Calculations on one impact of a neutral 15 eV Ar atom on bare W(110) slab (normal impact on a slab at 0 K, aimed 0.1 Å away from the topmost W, with a top W atom 0.10 Å off the incident axis and another W, 2.1 Å deep, 1.48 Å off it, taken when the force acting on the projectile is strongest) with r2SCAN (remark: not checked against measurements; one trajectory, not a mean) yield a system potential energy measured from that of the unperturbed target and the free projectile of 13.02 eV.

With r2SCAN-D4/SMD//B3LYP-D4, we obtain for the H₂O₂ + GeH(GeH₃)(SiH₃)₂ reaction yielding H₂O + GeH(SiH₃)₂(OGeH₃) in water (purely implicit solvation in pure water, undissociated molecules at 1 M) (remark: checked against only a few measurements) a Gibbs free energy of reaction at 25 °C of -323.1 kJ mol⁻¹.

Calculations on (benzene)(1,3-cyclohexadiene)ruthenium adsorbed on dried amorphous SiO2, with strained, exposed Si and 1.4 free OH per nm² (associative (non-dissociative) adsorption at 0.69 nm⁻²) with r2SCAN+rVV10 (remark: one small patch, and a learned potential made the glass; the surface is metastable, as it has a lower form) yield a surface deformation energy of 1.73 eV, an energy cost of distorting the adsorbate from its free geometry to its adsorbed geometry of 2.11 eV, an interaction energy of the deformed adsorbate and surface of -4.92 eV and a nonlocal dispersion contribution to the adsorption energy of -0.51 eV.

Calculations on a rutile TiO₂ supercell (16 formula units) containing 1 oxygen vacancy and 2 Al substituting for Ti (lowest-energy configuration found, (110) film strained 50% of the way to the IrO₂ lattice, space group Cm, ideal rutile axes with a ≤ b) with PBEsol on r2SCAN+rVV10 geometries (remark: this method missed its lab check; the rutile cell can't hold a distortion that may lower it; for one orientation of the dopants) yield an ion-clamped dielectric constant in the a direction of 6.32, a b-axis optical permittivity of 6.32 and a c-axis electronic dielectric constant of 7.32.

With transition-state theory on RPBE//r2SCAN+rVV10, we obtain for the etch step *InCl2 + Cl2(g) → *InCl2-Cl + Cl (on 1 As and 1 In) (Cl2 splitting its Cl-Cl bond; once the site has reacted with 2 Cl2) on bare In0.5Ga0.5As(110) (1.46 nm² cell) (remark: not checked against measurements; a barrierless path may exist; a lower path may exist; a surface atom is also pulled from its site; the alloy is an ordered stand-in; the saddle may be that of another motion) a log10 of the rate per empty site in s⁻¹ for gas-phase reactant at 1 Torr crossing the barrier at 600 °C of 0.4.

With LC-ωPBE-D3(BJ)/SMD//B3LYP-D4, we obtain for HF₂⁻-induced Ge–Ge cleavage of GeH(OH)₂-GeH₃ in water (cluster model for Ge) (with 3 extra explicit water molecules and 1 M etchant, via an associative route) (remark: this method missed its lab check) a ΔG(separated reactants → product complex) at 25 °C of -3.6 kJ mol⁻¹.

With HSE06, we obtain for a Si atom (bonded to 1 O at 1.65 Å and 3 Si at 2.33 to 2.50 Å; 2.5 Å from the defect's centre; 2.4 Å into the Si from the interface) at interstitial H (charge -1; at the interface) in a stack of SiO₂/Si(001) (model 2) (remark: one small model of the interface) an IAO-derived net atomic charge q(Si) in the ground state of 0.40 e.

Calculations on P on In's site in zinc-blende InAs (F-43m) (charge +2) with r2SCAN + T-matrix (remark: not checked against measurements; the defect's scattering is probably a little low; a weak resonance can come from the cell's size; the host's gap nearly or wholly closes in this functional) yield a resonance frequency for phonon scattering of 2.5 THz.

Calculations on a Ga atom (bonded to 6 O; 3.79 Å from the defect) at interstitial H (charge +1; as a hydroxyl; nearest metals Zn at 2.3 Å, In at 2.5 Å, Zn at 2.6 Å, Ga at 2.6 Å and Zn at 2.8 Å) in glassy InGaZnO₄ with r2SCAN (remark: not checked against measurements; a learned potential made the glass; without the cell's charged background, about 0.2 eV higher per unit of positive charge; with the core hole its sign may differ) yield an initial-state ΔBE(Ga 1s) vs. the Ga mean in the defect-free film of 0.17 eV and an initial-state chemical shift of the Ga 1s XPS binding energy from the same atom's defect-free value of 0.01 eV.

With DD-r2SCAN, we obtain for substitutional Bi on the Hf site (Bi(Hf)) in monoclinic HfO₂ (spin-polarized, total moment 1 μB at charge state 0 and 0 μB at charge state -1) (remark: one charge is never the lowest (negative U)) a (0/−) defect level above the top of the valence band of 2.38 eV and a (0/−) defect level below the bottom of the conduction band of 4.20 eV.

With LAK on r2SCAN geometries, we obtain for an O atom (bonded to 1 Ga and 3 Zn; 2.89 Å from the defect) at an O vacancy holding one H (charge +1; as H on metal; the missing O was bonded to 4 Zn; nearest metals Zn at 1.8 Å, Zn at 2.0 Å, Zn at 2.5 Å, Zn at 3.0 Å and Ga at 3.0 Å) in amorphous ternary oxide containing gallium and zinc in a mole ratio of 1 to 2 (remark: such values missed their lab check; a learned potential made the glass) a ¹⁷O C_Q of 1.89 MHz.

With HSE06 on r2SCAN geometries, we obtain for magnesium impurity on a silicon site at a pure-edge Lomer dislocation in Si (Fd-3m) (Burgers vector 1/2⟨110⟩, line along ⟨110⟩, glide plane (001), core structure: 5/7 ring, one defect per 15.4 Å of line) (remark: the same calculation in r2SCAN missed its lab check; the crystal between the cell's cores is strongly sheared) a binding energy to the dislocation in charge state -1 (positive = attractive) of 1.98 eV and a binding energy to the dislocation in charge state -2 (positive = attractive) of 2.13 eV.

Calculations on the reaction Ru(EtCp)(dmpd)* → Ru(cyclo[C(CHCH3)CHCHCHCH])(dmpd)* + H* on Ru(0001) precovered with 0.6 (EtCp) per nm² (1.59 nm² cell, dmpd: 2,4-dimethylpentadienyl) with rev-vdW-DF2 yield a stretched C-H bond length in the TS geometry (bond breaking) of 1.42 Å, a magnitude of the imaginary frequency at the transition state in the rigid-slab approximation of 791 cm⁻¹, a total net Bader charge of the adsorbed species in the TS geometry of -0.15 e and a zero-point energy correction to the forward activation energy of -0.15 eV.

Calculations on the aqueous cleavage of the Si-O bond of Si(NH2)2(OH)-OSiH3 (a cluster model of silicon oxynitride) by water (3 further explicit waters, in pure water, associative path) with B3LYP-D4/C-PCM (remark: this method missed its lab check; probably overstates the barrier, as another protonated group would leave first) yield a free-energy increase ΔG at 25 °C between the two states identified by ωB97M-V as setting the barrier of 74.4 kJ mol⁻¹.

With RPBE//rev-vdW-DF2, we obtain for the reaction BHCl* → BH* + Cl* on Ir(111) an activation energy from the adsorbed reactant of 0.10 eV.

Calculations on the gas-phase reaction RuO4 → RuO2 + O2 with ωB97M(2)//PBE0-D3(BJ) (remark: not checked against measurements) yield an enthalpy of reaction at 298 K of 340.2 kJ mol⁻¹.

Calculations on the gas-phase ion-pair formation e⁻ + ZnCl(NMe2) → ZnCl⁻ + NMe2⁺ + e⁻ with r2SCAN-D4//ωB97X-D3(BJ) (remark: not checked against measurements; a ground state's spin is unsure; the ion is taken intact, though it has a lower isomer) yield a thermodynamic energy threshold E_thr at 0 K of 9.18 eV.

With r2SCAN+rVV10, we obtain for a (001)-oriented SrVO₃/P4mm-PbTiO₃/SrVO₃ heterostructure with VO₂-terminated electrodes under short-circuit boundary conditions (17-cation-layer film, PbO termination, SrVO₃ (cubic perovskite) strained to the film lattice, abrupt monodomain model) (remark: not checked against measurements) a lower principal epitaxial strain of the electrode on the film (tensile positive) of 1.5 % and a first principal strain ε_1 of the electrode lattice-matched to the film (tension positive) of 1.5 %.

With HSE06 on r2SCAN geometries, we obtain for an O atom (bonded to 4 In; 3.41 Å from the defect) at interstitial H (charge +1; as a hydroxyl; nearest metals In at 2.3 Å, In at 2.6 Å, Zn at 2.6 Å, In at 2.6 Å and In at 2.8 Å) in amorphous In-Ga-Zn oxide (In:Ga:Zn = 4:1:1) (remark: such values missed their lab check; a learned potential made the glass) a ¹⁷O C_Q of 2.24 MHz.

Calculations on rutile TiO2 with 4 interstitial H and 1 Ti vacancy in 8 formula units (configuration: lowest energy found, geometry: stress-free, space group: P1, axes: ideal rutile with a ≤ b, single domain, 0 K, fixed strain) with PBEsol (remark: the same calculation in r2SCAN+rVV10 missed its lab check; the cell is polar, so this may be a frozen ferroelectric's response; undoped rutile TiO2 comes out much too soft) yield a lowest principal static dielectric constant of 60.6, an intermediate principal value of the static permittivity tensor of 62.0 and a largest principal static dielectric constant of 102.

With r2SCAN+rVV10, we obtain for one Kr atom in a-SiC:H with 42 at.% H (modeled as Si₄₀C₄₄H₆₀) (one amorphous cell, at the diffusion path's bottleneck, nearest atom 1.64 Å from its center in the gas-free matrix, minimum penetrant–matrix distance Kr–H 2.08 Å) (remark: the glass is a bond-switching model) a hop distance over the barrier of 4.9 Å, a greatest start-to-end displacement of an atom of the glass matrix in the activated hop of 0.7 Å, a saddle-point energy of that single hop relative to its higher-energy endpoint (lower-precision settings) of 0.67 eV and a single-jump E_a from the more stable side (coarser settings) of 1.22 eV.

With ωB97X-D3(BJ), we obtain for the pre-reactive complex of the abstraction AlF₃ + CH₃ → AlF₂ + CH₃F in the gas phase (doublet state) an Al–F distance (bond broken in the reaction) of 1.65 Å, a Mayer bond order of the Al–F bond broken in the reaction of 1.10, a C-F internuclear distance for the bond formed in going from reactants to products of 3.02 Å and a Mayer bond index of the C-F bond that the reaction creates of 0.00.

Calculations on CH3C(CH2)NC(CH3)NC(CH2)CH2 adsorbed on Ni-terminated δ-Ni2Si(100) (axes b < a < c) with rev-vdW-DF2 yield a total net Bader charge summed over the adsorbate atoms of -1.03 e, a ΔΦ upon adsorption (1 adsorbate per 1.57 nm²) of -0.94 eV and a highest-frequency harmonic mode of the adsorbate of 3123 cm⁻¹.

Calculations on a w-Al₀.₆₇Sc₀.₃₃N(0001) capacitor (Pt(110) electrodes, shorted, V = 0) (8 cation layers thick, ordered alloy with minority cations in zigzag chains, fcc Pt strained to match the film, abrupt interfaces, single domain) with PBEsol with a finer k-mesh on r2SCAN+rVV10 geometries (remark: the same calculation in HSE06 missed its lab check; the electrode is strained by up to 6.5%) yield a φ_Bn at the interface where P points from the electrode into the film of 1.64 eV, an electron barrier height for polarization directed toward the interface of 1.49 eV, a hole SBH at the interface on the tail side of the polarization vector of 1.07 eV and an E_F − E_V at the interface that the polarisation points towards of 1.22 eV.

With optB88-vdW//rev-vdW-DF2, we obtain for the reaction SiF2I* → SiF2* + I* on Si-terminated TaSi2(10-12) (remark: not checked against measurements; the surface itself rearranges) a reaction energy for separately adsorbed reactants and products of -0.28 eV.

Calculations on the first intermediate in the aqueous cleavage of the Si-N bond of SiH(NH2)2-NHSiH3 (a cluster model of hydrogen-rich nitride or polysilazane) by water (helped by H3PO4) (3 further explicit waters, etchant at 1 mol/L, associative path; at this point: adduct) with B3LYP-D4/C-PCM yield a Si–N(leaving group) distance of 1.731 Å, a silicon–oxygen distance in the new bond of 1.814 Å and a new bond–leaving group bond angle of 90 degrees.

With HSE06, we obtain for an O interstitial adjacent to interstitial H (Oᵢ–Hᵢ) in monoclinic ZrO₂ (charge 0, spin 1/2, about C1 symmetry, nucleus: Zr with 7 O at 2.04 to 2.30 Å, 2.22 Å from the atom with the most spin) (remark: this charge is never the stable one; the isotropic part lacks core polarization) a ⁹¹Zr anisotropic hyperfine coupling constant b (A∥ = a + 2b) of 0.50 MHz.

With ωB97M-V//ωB97X-D3(BJ), we obtain for the gas-phase dissociative ionization e⁻ + Si(allyl)Me3 → Si(allyl)Me2 + CH3⁺ + 2 e⁻ (remark: not checked against measurements) a thermodynamic energy threshold E_thr at 0 K of 13.58 eV.

With r2SCAN+rVV10//rev-vdW-DF2, we obtain for Al[CH₃CH(CH₂)CH₃]2 adsorbate on Al₃Sc(111) with mixed Al/Sc termination (remark: the same calculation in rev-vdW-DF2 missed its lab check) an E_f [reference phases: Al(s), CH₄(g), H₂(g)] of 4.38 eV.

With LC-ωPBE-D3(BJ)/SMD//B3LYP-D4, we obtain for the aqueous oxidation of the Si-Si bond of SiH-Si across the dimer of a nine-atom cage cut from Si(100) and capped with H (a cluster model of silicon) by HO2⁻ (explicit solvation by 3 extra waters, 1 molar etchant, oxidation in more than one elementary step) (remark: this method missed its lab check; the change with temperature is unreliable) a log10 of the per-bond transition state theory rate in s⁻¹ at 80 °C in 1 M etchant of 1.2.

Calculations on the gas-phase dissociative ionization e⁻ + YMeCl2 → YMeCl + Cl⁺ + 2 e⁻ with CCSD(T)//ωB97X-D3(BJ) (remark: not checked against measurements) yield a thermodynamic energy threshold E_thr at 0 K of 18.26 eV.

Calculations on a 2-atom Pd cluster on bare θ-TaN(0001), ending in Ta (lowest form found, unreacted with the surface) with RPBE (remark: the same calculation in r2SCAN+rVV10 missed its lab check) yield a binding energy per atom relative to isolated adatoms (positive = bound) of -0.05 eV, an energy to remove one atom from the cluster as an isolated adatom of -0.09 eV and an E_b/n relative to isolated gas-phase atoms (positive = bound) of 4.29 eV.